First-principles data

| crystal | system | method | remark | result |
|---|---|---|---|---|
| HCOOH adsorbed on Mo(321) precovered with 5.4 I per nm² | 1.11 nm² cell | rev-vdW-DF2 | the layer rearranges into a higher form than its reference, and a lower one may exist | Bader net charge Q_ads -1.01 e; adsorption-induced work function shift Δφ 0.02 eV; largest harmonic frequency of the adsorbed species 3244 cm^-1 |
| RhCl(PF3)2 adsorbed on Rh(111) already carrying 5.1 O adatoms per square nanometre | cell cross-section 1.57 nm^2 | rev-vdW-DF2 | - | Bader net charge Q_ads -0.06 e; adsorption-induced work function shift Δφ -0.12 eV; largest harmonic frequency of the adsorbed species 863 cm^-1 |
| CH3CH2OH adsorbed on Ru(0001) precovered with p-cymene at 0.6 molecules per nm² | 1.59 nm² cell, cymene: p-cymene | rev-vdW-DF2 | - | Bader net charge Q_ads -0.02 e; adsorption-induced work function shift Δφ -0.34 eV; largest harmonic frequency of the adsorbed species 3388 cm^-1 |
| OOH adsorbed on Ir(111) precovered with 1.9 (MeCp) per nm² | 1.61 nm² cell | rev-vdW-DF2 | an adsorbed state may be short-lived | Bader net charge Q_ads -0.51 e; adsorption-induced work function shift Δφ 0.23 eV; largest harmonic frequency of the adsorbed species 3158 cm^-1 |
| BH3 adsorbed on bare cubic TaN(100), distorted | coverage 0.65 per nm², intact | r2SCAN+rVV10 | the thin slab distorts; the surface is metastable, as it has a lower form | sum of the net atomic Bader charges over the adsorbate 0.12 e; ΔWF on adsorption 0.13 eV |
| SiClCH3–TiSi2(131) adsorption system (Strukturbericht C54 substrate, Si/Ti termination, Miller indices in the a < b < c setting) | - | rev-vdW-DF2 | - | Bader net charge Q_ads -0.45 e; ΔΦ_ads at an area of 1.11 nm² per adsorbate -0.17 eV; largest harmonic frequency of the adsorbed species 3034 cm^-1 |
| ClF3 adsorbed on hydroxylated bixbyite Y2O3(111), with 3.1 bridging OH per nm² | coverage 0.52 per nm², intact | r2SCAN+rVV10 | at best metastable, as a reacted form is lower in r2SCAN+rVV10 | sum of the net atomic Bader charges over the adsorbate -0.61 e; change in vacuum level on adsorption 0.86 eV |
| Ni(CH2CHCH2)Cp adsorbed on Ni-terminated δ-Ni2Si(100) (axes b < a < c) precovered with 3.8 Cl per nm² | cell cross-section 1.05 nm^2 | rev-vdW-DF2 | - | Bader net charge Q_ads -0.31 e; adsorption-induced work function shift Δφ -1.18 eV; largest harmonic frequency of the adsorbed species 3137 cm^-1 |
| HCl adsorbed on Si-terminated Mo3Si(110) precovered with 8.9 C per nm² | 1.35 nm² cell | rev-vdW-DF2 | the surface itself rearranges; may include a further rebuilding of the surface | Bader net charge Q_ads -0.05 e; adsorption-induced work function shift Δφ 0.16 eV; largest harmonic frequency of the adsorbed species 2444 cm^-1 |
| Si-terminated TaSi2(10-12) with 5.9 O per nm² preadsorbed plus a further adsorbed O atom | cell cross-section 1.53 nm^2 | rev-vdW-DF2 | the surface itself rearranges | Bader net charge Q_ads -1.60 e; adsorption-induced work function shift Δφ 0.16 eV; largest harmonic frequency of the adsorbed species 777 cm^-1 |
| HNMe2 adsorbed on fluorinated wurtzite ZnO(0001), with 5.6 bridging F per nm² | molecular adsorption, coverage 0.92 nm⁻² | r2SCAN+rVV10 | the slab has an unscreened polarization field; a bond of the surface opens | sum of the net atomic Bader charges over the adsorbate 0.15 e; change in vacuum level on adsorption -0.38 eV |
| Co(CH3C(O)CC(CH3)O)(acac)2 adsorbed on Co/Si-terminated CoSi2(110) | acac: acetylacetonate | rev-vdW-DF2 | some starts fell apart, so it may be short-lived | Bader net charge Q_ads -3.54 e; ΔΦ_ads at an area of 1.62 nm² per adsorbate -1.23 eV; largest harmonic frequency of the adsorbed species 3111 cm^-1 |
| SiH2Cl2 adsorbed on GaN(0001), with three Cl for every four top Ga atoms | coverage 0.95 per nm², intact | r2SCAN+rVV10 | the slab has an unscreened polarization field | sum of the net atomic Bader charges over the adsorbate 0.00 e; change in vacuum level on adsorption -0.12 eV |
| CF2 adsorbed on Pt(111) | - | rev-vdW-DF2 | - | Bader net charge Q_ads -0.15 e; ΔΦ_ads at an area of 1.29 nm² per adsorbate 0.04 eV; largest harmonic frequency of the adsorbed species 1031 cm^-1 |